Calculated properties

At the PET-OMat-S (machine-learned potential) level, NiAg2 (space group I4/mmm) shows a K_0 of 112 GPa.
At the DFT-PBEsol level, CuPdP (space group P4/nmm) (remark: without LO-TO splitting) shows a top zone-centre optical mode of 350 cm^-1.
According to DFT-r2SCAN, V5In (space group Cmmm) has a ρ of 7.062 g/cm^3, a mean nearest-neighbor separation of 2.508 Å, a length of lattice vector a of 4.460 Å, a lattice parameter b of 12.49 Å, a cell parameter along the c axis of 3.119 Å and an avg. NN distance at the In site (14 neighbors) of 2.888 Å.
According to PET-OMat-S (machine-learned potential), TiMoNiAl (space group F-43m) has an E_form of -0.2 eV per atom.
At the DFT-r2SCAN level, Ag2ZnSiTe4 (space group I-4) shows a volume of 30 Å3/atom.
According to DFT-HSE06, InCu2Bi (space group Pmmn) has an E_form of 0.0 eV per atom.
At the DFT-r2SCAN level, HfPt5Al (space group P4/mmm) shows a length of lattice vector a of 3.995 Å, a cell parameter along the c axis of 7.074 Å, a ρ of 17.37 g/cm^3 and a mean nearest-neighbor separation of 2.605 Å.
According to PET-OMat-S+D3(BJ) (machine-learned potential), MgZnSnO4 (space group Imma) (remark: without LO-TO splitting) has a top zone-centre optical mode of 627 cm^-1.
At the DFT-r2SCAN level, NaAgCdGeSe4 (space group I-4) (remark: doubtful: the cell and its end members may not have kept one structure) shows a Na2CdGeSe4–Ag2CdGeSe4 mixing energy (I-4 endmembers as reference) of -8.216 meV/atom.
According to MACE-MPA-0 (machine-learned potential), Cs4TlBr5 (space group I4) has a volume of 48 Å3/atom.
At the DFT-HSE06 level, greenockite (cadmium sulfide) (+0.5% biaxial strain parallel to (11-20)) shows a calculated band gap of 2.1 eV. As measured, unstrained CdS (greenockite, P63mc) has a band gap of 2.4 eV.
At the rVV10 level, TiSn3S3Se5 (space group P3m1) (+1.6% [1-100] uniaxial strain) shows a length of lattice vector a of 3.830 Å, a cell parameter along the c axis of 23.81 Å, a ρ of 4.960 g/cm^3, a mean nearest-neighbor separation of 2.641 Å, a shortest S–X distance (X in the first shell) of 2.433 Å and a first-shell S bond distance (max.) of 2.678 Å.
At the DFT-PBEsol level, CoRh (space group Amm2) (remark: without LO-TO splitting) shows a top zone-centre optical mode of 270 cm^-1.
At the PET-OMat-S (machine-learned potential) level, Ni6BSn2 (space group Fm-3m) shows a K_0 of 168 GPa.
According to DFT-r2SCAN, LaCuSnS3 (space group P21/m) (+2% biaxial strain parallel to (001)) (remark: doubtful: it relaxed to a cell whose proportions differ from the given one's by over 8%; without LO-TO splitting) has a top zone-centre optical mode of 304 cm^-1.
At the MACE-MPA-0 (machine-learned potential) level, ordered Ge0.125Si0.875 (space group P-43m) (+2.4% [111] uniaxial strain) shows a volume of 21 Å3/atom.
At the B1WC level, ScAlPAs (space group R3m) (+1% biaxial strain parallel to (11-20)) shows a calculated E_g^dir of 2.239 eV.
According to DFT-PBEsol, Ta2W2Mo (space group I4mm) has a lowest zone-center optical phonon frequency (negative if imaginary) of 96.17 cm^-1.
According to DFT-PBEsol, NbPt2 (space group Immm) (under uniaxial strain of +3% in the [010] direction, other dimensions fixed) has an average DOS within approximately ±0.2 eV of the Fermi level of 0.545 states/eV per atom, a mean carrier speed at the Fermi energy of 6.241 10⁵ m/s, a strain energy per atom of 16.74 meV/atom and a σ (uniaxial, tension positive) of 11.13 GPa.
According to MVS, Pb2CrO4 (space group I4/mmm) (in the Ba2CrO4 lattice) has an average DOS within approximately ±0.2 eV of the Fermi level of 0.365 states/eV per atom, a spin polarization near the Fermi level of 99.35 % and a maximum local spin moment of 2.271 μB.
According to DFT-PBEsol, ordered Sn0.5Ge0.5C2 (space group P3m1) has a lowest zone-center optical phonon frequency (negative if imaginary) of -26.85 cm^-1.
According to DFT-HSE06, Mo8NbW (space group P-1) (in the Mo8CrW lattice) has an average DOS within approximately ±0.2 eV of the Fermi level of 0.401 states/eV per atom.
According to DFT (LDA), wurtzite indium nitride (space group P63mc) (-4.5% biaxial strain parallel to (10-10)) has a strain energy per atom of 45.37 meV/atom and an average in-plane normal stress (+ tensile, − compressive) of -10.53 GPa.
At the DFT-PBEsol level, NaAgF2 (space group P21/m) shows a polycrystalline shear modulus in the Voigt-Reuss-Hill approximation of 16.80 GPa, a polycrystalline Young's modulus (Hill) of 46.28 GPa, a ν_VRH of 0.378, a longitudinal wave velocity of the polycrystalline aggregate of 4.024 km/s, a polycrystalline transverse sound velocity of 1.784 km/s and a Debye temperature Θ_D from the average sound velocity of 253.1 K.